gaseous AlH2(NHMe), name: dihydrido(methylamido)aluminium
functional: binary-encounter-Bethe (BEB) theory on G0W0 levels//ωB97X-D3(BJ)
remark: not checked against measurements
total electron-impact ionization cross section Q$_{ion}$(70 eV): 9.62 Å²
total electron-impact ionization cross section Q$_{ion}$(100 eV): 9.15 Å²
total electron-impact ionization cross section Q$_{ion}$(200 eV): 7.03 Å²
total electron-impact ionization cross section Q$_{ion}$(500 eV): 4.02 Å²
total electron-impact ionization cross section Q$_{ion}$(1000 eV): 2.41 Å²

gaseous OsBr2, name: osmium dibromide
functional: binary-encounter-Bethe (BEB) theory on G0W0 levels//ωB97X-D3(BJ)
remark: not checked against measurements
total electron-impact ionization cross section Q$_{ion}$(70 eV): 14.4 Å²
total electron-impact ionization cross section Q$_{ion}$(100 eV): 13.5 Å²
total electron-impact ionization cross section Q$_{ion}$(200 eV): 10.3 Å²
total electron-impact ionization cross section Q$_{ion}$(500 eV): 5.89 Å²
total electron-impact ionization cross section Q$_{ion}$(1000 eV): 3.53 Å²

gaseous CFClI2, name: chlorofluorodiiodomethane
functional: binary-encounter-Bethe (BEB) theory on G0W0 levels//ωB97X-D3(BJ)
remark: not checked against measurements
total electron-impact ionization cross section Q$_{ion}$(70 eV): 16.4 Å²
total electron-impact ionization cross section Q$_{ion}$(100 eV): 15.5 Å²
total electron-impact ionization cross section Q$_{ion}$(200 eV): 11.9 Å²
total electron-impact ionization cross section Q$_{ion}$(500 eV): 6.79 Å²
total electron-impact ionization cross section Q$_{ion}$(1000 eV): 4.08 Å²

gaseous Sc(NHMe)3, name: tris(methylamido)scandium
functional: binary-encounter-Bethe (BEB) theory on G0W0 levels//ωB97X-D3(BJ)
remark: not checked against measurements
total electron-impact ionization cross section Q$_{ion}$(70 eV): 22.2 Å²
total electron-impact ionization cross section Q$_{ion}$(100 eV): 21.6 Å²
total electron-impact ionization cross section Q$_{ion}$(200 eV): 17.1 Å²
total electron-impact ionization cross section Q$_{ion}$(500 eV): 10.0 Å²
total electron-impact ionization cross section Q$_{ion}$(1000 eV): 6.07 Å²

gaseous MgCpPh, name: (cyclopentadienyl)(phenyl)magnesium
functional: binary-encounter-Bethe (BEB) theory on G0W0 levels//ωB97X-D3(BJ)
remark: not checked against measurements
total electron-impact ionization cross section Q$_{ion}$(70 eV): 29.5 Å²
total electron-impact ionization cross section Q$_{ion}$(100 eV): 28.2 Å²
total electron-impact ionization cross section Q$_{ion}$(200 eV): 21.8 Å²
total electron-impact ionization cross section Q$_{ion}$(500 eV): 12.6 Å²
total electron-impact ionization cross section Q$_{ion}$(1000 eV): 7.58 Å²

gaseous PCl2(NEt2), name: dichloro(diethylamino)phosphine
functional: binary-encounter-Bethe (BEB) theory on G0W0 levels//ωB97X-D3(BJ)
remark: not checked against measurements
total electron-impact ionization cross section Q$_{ion}$(70 eV): 24.2 Å²
total electron-impact ionization cross section Q$_{ion}$(100 eV): 23.3 Å²
total electron-impact ionization cross section Q$_{ion}$(200 eV): 18.1 Å²
total electron-impact ionization cross section Q$_{ion}$(500 eV): 10.5 Å²
total electron-impact ionization cross section Q$_{ion}$(1000 eV): 6.28 Å²

gaseous InCl2(NiPr2), name: dichloro(diisopropylamido)indium
functional: binary-encounter-Bethe (BEB) theory on G0W0 levels//ωB97X-D3(BJ)
remark: not checked against measurements
total electron-impact ionization cross section Q$_{ion}$(70 eV): 30.4 Å²
total electron-impact ionization cross section Q$_{ion}$(100 eV): 29.6 Å²
total electron-impact ionization cross section Q$_{ion}$(200 eV): 23.5 Å²
total electron-impact ionization cross section Q$_{ion}$(500 eV): 13.8 Å²
total electron-impact ionization cross section Q$_{ion}$(1000 eV): 8.42 Å²

gaseous AlMe2(NHMe), name: dimethyl(methylamido)aluminium
functional: binary-encounter-Bethe (BEB) theory on G0W0 levels//ωB97X-D3(BJ)
remark: not checked against measurements
total electron-impact ionization cross section Q$_{ion}$(70 eV): 15.6 Å²
total electron-impact ionization cross section Q$_{ion}$(100 eV): 14.9 Å²
total electron-impact ionization cross section Q$_{ion}$(200 eV): 11.6 Å²
total electron-impact ionization cross section Q$_{ion}$(500 eV): 6.65 Å²
total electron-impact ionization cross section Q$_{ion}$(1000 eV): 3.99 Å²

gaseous RuF2(NH2), name: amidodifluororuthenium
functional: binary-encounter-Bethe (BEB) theory on G0W0 levels//ωB97X-D3(BJ)
remark: not checked against measurements; a ground state's spin is unsure
total electron-impact ionization cross section Q$_{ion}$(70 eV): 10.6 Å²
total electron-impact ionization cross section Q$_{ion}$(100 eV): 10.9 Å²
total electron-impact ionization cross section Q$_{ion}$(200 eV): 9.42 Å²
total electron-impact ionization cross section Q$_{ion}$(500 eV): 5.95 Å²
total electron-impact ionization cross section Q$_{ion}$(1000 eV): 3.72 Å²

gaseous Ti(GeH3)(NMe2)3, name: tris(dimethylamido)(germyl)titanium
functional: binary-encounter-Bethe (BEB) theory on G0W0 levels//ωB97X-D3(BJ)
remark: not checked against measurements
total electron-impact ionization cross section Q$_{ion}$(70 eV): 35.7 Å²
total electron-impact ionization cross section Q$_{ion}$(100 eV): 34.4 Å²
total electron-impact ionization cross section Q$_{ion}$(200 eV): 26.9 Å²
total electron-impact ionization cross section Q$_{ion}$(500 eV): 15.6 Å²
total electron-impact ionization cross section Q$_{ion}$(1000 eV): 9.42 Å²

gaseous InF(OH), name: fluoro(hydroxo)indium
functional: binary-encounter-Bethe (BEB) theory on G0W0 levels//ωB97X-D3(BJ)
remark: not checked against measurements
total electron-impact ionization cross section Q$_{ion}$(70 eV): 7.36 Å²
total electron-impact ionization cross section Q$_{ion}$(100 eV): 7.61 Å²
total electron-impact ionization cross section Q$_{ion}$(200 eV): 6.73 Å²
total electron-impact ionization cross section Q$_{ion}$(500 eV): 4.37 Å²
total electron-impact ionization cross section Q$_{ion}$(1000 eV): 2.77 Å²

gaseous BCl2(hmds), name: (bis(trimethylsilyl)amino)dichloroborane
functional: binary-encounter-Bethe (BEB) theory on Hartree-Fock orbitals with an ωB97M-V threshold
remark: not checked against measurements
total electron-impact ionization cross section Q$_{ion}$(70 eV): 32.0 Å²
total electron-impact ionization cross section Q$_{ion}$(100 eV): 31.0 Å²
total electron-impact ionization cross section Q$_{ion}$(200 eV): 24.3 Å²
total electron-impact ionization cross section Q$_{ion}$(500 eV): 14.1 Å²
total electron-impact ionization cross section Q$_{ion}$(1000 eV): 8.47 Å²

gaseous Mg(OH)(OiPr), name: hydroxo(isopropoxo)magnesium
functional: binary-encounter-Bethe (BEB) theory on G0W0 levels//ωB97X-D3(BJ)
remark: not checked against measurements
total electron-impact ionization cross section Q$_{ion}$(70 eV): 15.6 Å²
total electron-impact ionization cross section Q$_{ion}$(100 eV): 15.2 Å²
total electron-impact ionization cross section Q$_{ion}$(200 eV): 12.2 Å²
total electron-impact ionization cross section Q$_{ion}$(500 eV): 7.23 Å²
total electron-impact ionization cross section Q$_{ion}$(1000 eV): 4.40 Å²

gaseous Al(O2CH), name: (formato)aluminium
functional: binary-encounter-Bethe (BEB) theory on G0W0 levels//ωB97X-D3(BJ)
remark: not checked against measurements
total electron-impact ionization cross section Q$_{ion}$(70 eV): 8.15 Å²
total electron-impact ionization cross section Q$_{ion}$(100 eV): 7.98 Å²
total electron-impact ionization cross section Q$_{ion}$(200 eV): 6.45 Å²
total electron-impact ionization cross section Q$_{ion}$(500 eV): 3.86 Å²
total electron-impact ionization cross section Q$_{ion}$(1000 eV): 2.36 Å²

gaseous MgCp(SiMe3), name: (cyclopentadienyl)(trimethylsilyl)magnesium
functional: binary-encounter-Bethe (BEB) theory on G0W0 levels//ωB97X-D3(BJ)
remark: not checked against measurements
total electron-impact ionization cross section Q$_{ion}$(70 eV): 29.0 Å²
total electron-impact ionization cross section Q$_{ion}$(100 eV): 27.4 Å²
total electron-impact ionization cross section Q$_{ion}$(200 eV): 21.0 Å²
total electron-impact ionization cross section Q$_{ion}$(500 eV): 11.9 Å²
total electron-impact ionization cross section Q$_{ion}$(1000 eV): 7.15 Å²

gaseous TeI2, name: tellurium diiodide
functional: binary-encounter-Bethe (BEB) theory on G0W0 levels//ωB97X-D3(BJ)
remark: not checked against measurements
total electron-impact ionization cross section Q$_{ion}$(70 eV): 16.4 Å²
total electron-impact ionization cross section Q$_{ion}$(100 eV): 14.8 Å²
total electron-impact ionization cross section Q$_{ion}$(200 eV): 10.5 Å²
total electron-impact ionization cross section Q$_{ion}$(500 eV): 5.65 Å²
total electron-impact ionization cross section Q$_{ion}$(1000 eV): 3.30 Å²

gaseous SnMe3(NH2), name: amidotrimethyltin
functional: binary-encounter-Bethe (BEB) theory on G0W0 levels//ωB97X-D3(BJ)
remark: not checked against measurements
total electron-impact ionization cross section Q$_{ion}$(70 eV): 16.9 Å²
total electron-impact ionization cross section Q$_{ion}$(100 eV): 16.2 Å²
total electron-impact ionization cross section Q$_{ion}$(200 eV): 12.5 Å²
total electron-impact ionization cross section Q$_{ion}$(500 eV): 7.15 Å²
total electron-impact ionization cross section Q$_{ion}$(1000 eV): 4.29 Å²

gaseous RuCpCl(CO), name: carbonylchloro(cyclopentadienyl)ruthenium
functional: binary-encounter-Bethe (BEB) theory on G0W0 levels//ωB97X-D3(BJ)
remark: not checked against measurements
total electron-impact ionization cross section Q$_{ion}$(70 eV): 24.4 Å²
total electron-impact ionization cross section Q$_{ion}$(100 eV): 23.8 Å²
total electron-impact ionization cross section Q$_{ion}$(200 eV): 19.1 Å²
total electron-impact ionization cross section Q$_{ion}$(500 eV): 11.3 Å²
total electron-impact ionization cross section Q$_{ion}$(1000 eV): 6.86 Å²

gaseous InCl(OMe), name: chloro(methoxo)indium
functional: binary-encounter-Bethe (BEB) theory on G0W0 levels//ωB97X-D3(BJ)
remark: not checked against measurements
total electron-impact ionization cross section Q$_{ion}$(70 eV): 12.7 Å²
total electron-impact ionization cross section Q$_{ion}$(100 eV): 12.5 Å²
total electron-impact ionization cross section Q$_{ion}$(200 eV): 10.2 Å²
total electron-impact ionization cross section Q$_{ion}$(500 eV): 6.19 Å²
total electron-impact ionization cross section Q$_{ion}$(1000 eV): 3.81 Å²

gaseous InEt2Cl, name: chlorodiethylindium
functional: binary-encounter-Bethe (BEB) theory on G0W0 levels//ωB97X-D3(BJ)
remark: not checked against measurements
total electron-impact ionization cross section Q$_{ion}$(70 eV): 20.5 Å²
total electron-impact ionization cross section Q$_{ion}$(100 eV): 19.8 Å²
total electron-impact ionization cross section Q$_{ion}$(200 eV): 15.6 Å²
total electron-impact ionization cross section Q$_{ion}$(500 eV): 9.22 Å²
total electron-impact ionization cross section Q$_{ion}$(1000 eV): 5.61 Å²

gaseous TiFCl, name: chlorofluorotitanium
functional: binary-encounter-Bethe (BEB) theory on G0W0 levels//ωB97X-D3(BJ)
remark: not checked against measurements
total electron-impact ionization cross section Q$_{ion}$(70 eV): 8.51 Å²
total electron-impact ionization cross section Q$_{ion}$(100 eV): 8.43 Å²
total electron-impact ionization cross section Q$_{ion}$(200 eV): 6.95 Å²
total electron-impact ionization cross section Q$_{ion}$(500 eV): 4.24 Å²
total electron-impact ionization cross section Q$_{ion}$(1000 eV): 2.62 Å²

gaseous SeCl(NHMe), name: chloro(methylamido)selenium
functional: binary-encounter-Bethe (BEB) theory on G0W0 levels//ωB97X-D3(BJ)
remark: not checked against measurements
total electron-impact ionization cross section Q$_{ion}$(70 eV): 13.4 Å²
total electron-impact ionization cross section Q$_{ion}$(100 eV): 12.8 Å²
total electron-impact ionization cross section Q$_{ion}$(200 eV): 9.84 Å²
total electron-impact ionization cross section Q$_{ion}$(500 eV): 5.63 Å²
total electron-impact ionization cross section Q$_{ion}$(1000 eV): 3.37 Å²

gaseous SbHMe2, name: hydridodimethylantimony
functional: binary-encounter-Bethe (BEB) theory on G0W0 levels//ωB97X-D3(BJ)
remark: not checked against measurements
total electron-impact ionization cross section Q$_{ion}$(70 eV): 12.0 Å²
total electron-impact ionization cross section Q$_{ion}$(100 eV): 11.2 Å²
total electron-impact ionization cross section Q$_{ion}$(200 eV): 8.39 Å²
total electron-impact ionization cross section Q$_{ion}$(500 eV): 4.71 Å²
total electron-impact ionization cross section Q$_{ion}$(1000 eV): 2.80 Å²

gaseous Sn(NH2)4, name: tetraamidotin
functional: binary-encounter-Bethe (BEB) theory on G0W0 levels//ωB97X-D3(BJ)
remark: not checked against measurements
total electron-impact ionization cross section Q$_{ion}$(70 eV): 15.3 Å²
total electron-impact ionization cross section Q$_{ion}$(100 eV): 14.8 Å²
total electron-impact ionization cross section Q$_{ion}$(200 eV): 11.8 Å²
total electron-impact ionization cross section Q$_{ion}$(500 eV): 6.88 Å²
total electron-impact ionization cross section Q$_{ion}$(1000 eV): 4.16 Å²

gaseous SiH3(OPh), name: (phenoxy)silane
functional: binary-encounter-Bethe (BEB) theory on G0W0 levels//ωB97X-D3(BJ)
remark: not checked against measurements
total electron-impact ionization cross section Q$_{ion}$(70 eV): 19.5 Å²
total electron-impact ionization cross section Q$_{ion}$(100 eV): 18.9 Å²
total electron-impact ionization cross section Q$_{ion}$(200 eV): 14.9 Å²
total electron-impact ionization cross section Q$_{ion}$(500 eV): 8.72 Å²
total electron-impact ionization cross section Q$_{ion}$(1000 eV): 5.27 Å²

gaseous Hf(NH2)3(NMe2), name: triamido(dimethylamido)hafnium
functional: binary-encounter-Bethe (BEB) theory on G0W0 levels//ωB97X-D3(BJ)
remark: not checked against measurements
total electron-impact ionization cross section Q$_{ion}$(70 eV): 22.8 Å²
total electron-impact ionization cross section Q$_{ion}$(100 eV): 22.1 Å²
total electron-impact ionization cross section Q$_{ion}$(200 eV): 17.6 Å²
total electron-impact ionization cross section Q$_{ion}$(500 eV): 10.3 Å²
total electron-impact ionization cross section Q$_{ion}$(1000 eV): 6.24 Å²

gaseous GaMe(CF3), name: methyl(trifluoromethyl)gallium
functional: binary-encounter-Bethe (BEB) theory on G0W0 levels//ωB97X-D3(BJ)
remark: not checked against measurements
total electron-impact ionization cross section Q$_{ion}$(70 eV): 11.0 Å²
total electron-impact ionization cross section Q$_{ion}$(100 eV): 11.3 Å²
total electron-impact ionization cross section Q$_{ion}$(200 eV): 9.95 Å²
total electron-impact ionization cross section Q$_{ion}$(500 eV): 6.48 Å²
total electron-impact ionization cross section Q$_{ion}$(1000 eV): 4.14 Å²

gaseous GaH2(NMe2), name: (dimethylamido)dihydridogallium
functional: binary-encounter-Bethe (BEB) theory on G0W0 levels//ωB97X-D3(BJ)
remark: not checked against measurements
total electron-impact ionization cross section Q$_{ion}$(70 eV): 12.5 Å²
total electron-impact ionization cross section Q$_{ion}$(100 eV): 12.2 Å²
total electron-impact ionization cross section Q$_{ion}$(200 eV): 9.85 Å²
total electron-impact ionization cross section Q$_{ion}$(500 eV): 6.00 Å²
total electron-impact ionization cross section Q$_{ion}$(1000 eV): 3.74 Å²

gaseous SiMeBr, name: bromo(methyl)silicon
functional: binary-encounter-Bethe (BEB) theory on G0W0 levels//ωB97X-D3(BJ)
remark: not checked against measurements
total electron-impact ionization cross section Q$_{ion}$(70 eV): 11.3 Å²
total electron-impact ionization cross section Q$_{ion}$(100 eV): 10.5 Å²
total electron-impact ionization cross section Q$_{ion}$(200 eV): 7.80 Å²
total electron-impact ionization cross section Q$_{ion}$(500 eV): 4.34 Å²
total electron-impact ionization cross section Q$_{ion}$(1000 eV): 2.57 Å²

gaseous CBr3I, name: tribromoiodomethane
functional: binary-encounter-Bethe (BEB) theory on G0W0 levels//ωB97X-D3(BJ)
remark: not checked against measurements
total electron-impact ionization cross section Q$_{ion}$(70 eV): 19.9 Å²
total electron-impact ionization cross section Q$_{ion}$(100 eV): 18.5 Å²
total electron-impact ionization cross section Q$_{ion}$(200 eV): 13.7 Å²
total electron-impact ionization cross section Q$_{ion}$(500 eV): 7.61 Å²
total electron-impact ionization cross section Q$_{ion}$(1000 eV): 4.51 Å²

gaseous VO2, name: vanadium dioxide
functional: binary-encounter-Bethe (BEB) theory on G0W0 levels//ωB97X-D3(BJ)
remark: not checked against measurements
total electron-impact ionization cross section Q$_{ion}$(70 eV): 7.35 Å²
total electron-impact ionization cross section Q$_{ion}$(100 eV): 7.48 Å²
total electron-impact ionization cross section Q$_{ion}$(200 eV): 6.45 Å²
total electron-impact ionization cross section Q$_{ion}$(500 eV): 4.08 Å²
total electron-impact ionization cross section Q$_{ion}$(1000 eV): 2.55 Å²

gaseous MoCl5(NiPr2), name: pentachloro(diisopropylamido)molybdenum
functional: binary-encounter-Bethe (BEB) theory on Hartree-Fock orbitals with an ωB97M-V threshold
remark: not checked against measurements; its ionization threshold is unsure; spin-contaminated
total electron-impact ionization cross section Q$_{ion}$(70 eV): 35.3 Å²
total electron-impact ionization cross section Q$_{ion}$(100 eV): 34.5 Å²
total electron-impact ionization cross section Q$_{ion}$(200 eV): 27.4 Å²
total electron-impact ionization cross section Q$_{ion}$(500 eV): 16.0 Å²
total electron-impact ionization cross section Q$_{ion}$(1000 eV): 9.71 Å²